First-principles data

[DFT-r2SCAN] RhPd in R-3m, (0001) surface: surface energy γ = 1.43 J/m2
[DFT-r2SCAN] K₃Tl(TeO₃)₂ in P3̄: ΔHf = -1.45 eV/atom
[DFT-r2SCAN] ZrFe₃ in P6₃/mmc: average surface energy γ_avg of the Wulff particle = 1.81 J/m2, Wulff area ratio A_{hkl}/A_total for the dominant form = 34 %, flatness of the equilibrium crystal shape = 1, elongation of the Wulff shape = 1.071, Wulff shape sphericity Ψ = 0.96, E_f of a 5 nm nanoparticle = 0.319 eV/atom
[r2SCANh] Mg6TiO8 in Fm-3m: ΔHf = -3.05 eV/atom
[DFT-HSE06] ordered CdSn₀.₅Ge₀.₅P₂ in I4̄: average volume per atom = 24.0 Å³/atom
[DFT-r2SCAN] Hf₅CN₄ in R3̄m, point defect Cᵢ: M_tot(host cell + one C atom) − M_tot(host cell) = 0.00 μB
[DFT-r2SCAN] MnNi₄Zn₃ in R3̄m: density = 8.58 g/cc, signed distance to the hull of all other phases (positive above) = 16 meV atom⁻¹, cohesive energy of the solid = 3.53 eV/atom, N(EF) = 0.29 per eV per atom
[HSEsol] Ag8Mg3Ga4IrF28 in Pm: ΔHf = -2.24 eV/atom
[DFT-HSE06] In₂Ti₂O₇ in Fd3̄m: magnetization M = 0.00 Bohr magnetons per atom
[r2SCAN+rVV10] SbB3O6 in C2: average volume per atom = 10.7 Å³/atom
[DFT-r2SCAN] K₂V₃O₈ fresnoite: density = 2.88 g/cc, signed distance to the hull of all other phases (positive above) = -11 meV atom⁻¹, cohesive energy of the solid = 5.54 eV/atom
[DFT-r2SCAN] Ca₂Mg(BO₃)₂(001) surface in C2/m: surface energy γ = 0.73 J/m2
[DFT-r2SCAN] Hf₄Sn₂CN in P3̄m1: average volume per atom = 16.9 Å³/atom
[r2SCAN+U] molybdenum pentoxide in I4̄: incompressibility = 144 GPa
[r2SCAN+U] Ca8WMo15O32 in C2: average volume per atom = 13.6 Å³/atom
[r2SCAN+U] Sr₁₂Co₅SnSi₁₂O₄₂ in P1: average volume per atom = 14.0 Å³/atom